Crystal	System	Theory	Remark	Adsorption energy E_ads (negative = exothermic) [eV]
Hf(NEt2)4 adsorbed on amorphous SiO2 with 4.1 Si-CH3 per nm²	coverage 0.34 per nm², intact	ωB97M-V//r2SCAN+rVV10	not checked against measurements; one small patch, and a learned potential made the glass	-0.97